r2SCAN + SOC gives monoclinic C₇H₄N₄O₃Zn (P2₁/c, no. 14) an energy separation of the spin-split valence bands of 0.00 meV, a spin-splitting coefficient αVB of 0.00 eV Å, a conduction-band spin splitting of 0.00 meV and a spin-splitting coefficient α for conduction electrons of 0.00 eV Å.
r2SCAN + SOC gives monoclinic BaNaP₃O₆N₃H₃ (C2/m, no. 12) an energy separation of the spin-split valence bands of 0.00 meV, a spin-splitting coefficient αVB of 0.00 eV Å, a conduction-band spin splitting of 0.00 meV and a spin-splitting coefficient α for conduction electrons of 0.00 eV Å.
r2SCAN + SOC predicts that monoclinic BeCsH₃ (C2/m, no. 12) has an energy separation of the spin-split valence bands of 0.00 meV, a spin-splitting coefficient αVB of 0.00 eV Å, a conduction-band spin splitting of 0.00 meV and a spin-splitting coefficient α for conduction electrons of 0.00 eV Å.
r2SCAN + SOC predicts that monoclinic C₂₂H₁₄Cl₂O (Pc, no. 7) has an energy separation of the spin-split valence bands of 0.00 meV and a conduction-band spin splitting of 0.00 meV.
r2SCAN + SOC gives Sn2ClF3 (P21/m) an energy separation of the spin-split valence bands of 0.00 meV, a spin-splitting coefficient αVB of 0.00 eV Å, a conduction-band spin splitting of 0.00 meV and a spin-splitting coefficient α for conduction electrons of 0.00 eV Å.
r2SCAN + SOC gives orthorhombic Rb₂TeSe₂ (Imm2, no. 44) an energy separation of the spin-split valence bands of 1 meV and a conduction-band spin splitting of 4 meV.
r2SCAN + SOC predicts that orthorhombic PbBa₂ (Pnma, no. 62) has an energy separation of the spin-split valence bands of 0.00 meV, a spin-splitting coefficient αVB of 0.00 eV Å, a conduction-band spin splitting of 0.00 meV and a spin-splitting coefficient α for conduction electrons of 0.00 eV Å.
r2SCAN + SOC gives orthorhombic TlNa₂Br₅ (Cmcm, no. 63) an energy separation of the spin-split valence bands of 0.00 meV, a spin-splitting coefficient αVB of 0.00 eV Å, a conduction-band spin splitting of 0.00 meV and a spin-splitting coefficient α for conduction electrons of 0.00 eV Å.
r2SCAN + SOC gives monoclinic AgNaCO₃ (C2/c, no. 15) an energy separation of the spin-split valence bands of 0.00 meV, a spin-splitting coefficient αVB of 0.00 eV Å, a conduction-band spin splitting of 0.00 meV and a spin-splitting coefficient α for conduction electrons of 0.00 eV Å.
r2SCAN + SOC predicts that rhombohedral Sn₃CdCu₂S₈ (R-3m, no. 166) has an energy separation of the spin-split valence bands of 0.00 meV, a spin-splitting coefficient αVB of 0.00 eV Å, a conduction-band spin splitting of 0.00 meV and a spin-splitting coefficient α for conduction electrons of 0.00 eV Å.
r2SCAN + SOC predicts that hexagonal La₄SrSi₃O₁₃ (P6₃, no. 173) has an energy separation of the spin-split valence bands of 0.00 meV and a conduction-band spin splitting of 0.00 meV.
r2SCAN + SOC predicts that NbNiIn (F-43m) has an energy separation of the spin-split valence bands of 0.00 meV, a conduction-band spin splitting of 0.00 meV and a spin-splitting coefficient α for conduction electrons of 0.23 eV Å.